DFT results

* ordered Cd0.5Hg0.5S0.5Te0.5 (P3m1, No. 156): Stillinger-Weber (force field) bulk modulus 48 GPa
* Ag4NpO5 (I4/m, No. 87): r²SCAN bulk modulus 87 GPa
* ordered AlP0.625Sb0.375 (Amm2, No. 38): PET-OMat-S (machine-learned potential) bulk modulus 66 GPa
* CsLi2Cl3 (P-4m2, No. 115): GGA-PBEsol bulk modulus 23 GPa
* ScRhSnAl4 (P4/mmm, No. 123), on the lattice of ScRhGaAl4: GGA-PBEsol bulk modulus 134 GPa
* MnFe5Ni2 (P42/mmc): PET-OMat-S (machine-learned potential) bulk modulus 139 GPa
* Zr8C4N (P-4m2, No. 115): SevenNet-l3i5 (machine-learned potential) bulk modulus 167 GPa
* Rb2AuCuSe2 (C2/m, No. 12): GGA-PBEsol bulk modulus 17 GPa
* BaAu2O2 (I41/amd, No. 141): WC bulk modulus 75 GPa
* ordered BaRu2As1.5P0.5 (Amm2, No. 38): r²SCAN bulk modulus 87 GPa
* Ba2SH2 (I4/mmm, No. 139): PET-MAD-S 1.6 (machine-learned potential) bulk modulus 40 GPa
* Ti4VIn3 (I4/mmm, No. 139): GGA-PBEsol bulk modulus 120 GPa
* B4AlP3As2 (Imm2, No. 44): r²SCAN bulk modulus 136 GPa
* Cd3Hg3Se2Te4 (Cm, No. 8): MACE-MPA-0 (machine-learned potential) bulk modulus 34 GPa
* Pd2Pt2Ni7 (C2/m): PET-OMat-S (machine-learned potential) bulk modulus 197 GPa
* V2Mn3CoSn2 (R3m, No. 160): GGA-PBEsol bulk modulus 219 GPa
* Hf2Mn (I4/mmm, No. 139): HSE bulk modulus 129 GPa
* MgZrS2 (P63/mmc, No. 194): GGA-PBEsol bulk modulus 109 GPa
* YInOS2 (P4/nmm): r²SCAN bulk modulus 85 GPa
* NbMo (Pm-3m, No. 221): HSE12s bulk modulus 240 GPa
* Hf3Ga3Al2 (Pmmm, No. 47), on the lattice of Ti3Ga3Al2: HSE bulk modulus 186 GPa
* TaAg2 (Immm, No. 71): PET-OMat-S (machine-learned potential) bulk modulus 137 GPa
* Y2AuZn (Fm-3m, No. 225): GGA-PBEsol bulk modulus 82 GPa
* Mg2Al (C2/c): SevenNet-l3i5 (machine-learned potential) bulk modulus 46 GPa
* ordered Be3Cd0.5Hg0.5Te4 (F-43m, No. 216): GGA-PBEsol bulk modulus 55 GPa
* PtPd6Au (P4/mmm, No. 123): PET-OMat-S (machine-learned potential) bulk modulus 169 GPa
* LiTaF6 (P42/mcm): GGA-PBEsol bulk modulus 32 GPa
* LaPtGa5 (P4/mmm, No. 123): PET-OMat-S (machine-learned potential) bulk modulus 73 GPa
* ordered Mg0.25Hg0.75S0.5Se0.5 (R3m, No. 160): PBEsol+D3(BJ) bulk modulus 60 GPa
* FrRbMnF5 (Pmmm, No. 47): HSE bulk modulus 21 GPa
* ReIr3 (P63/mmc, No. 194): GGA-PBEsol bulk modulus 398 GPa
* ordered PtS1.5Te0.5 (P3m1, No. 156): r2SCAN+D3(BJ) bulk modulus 47 GPa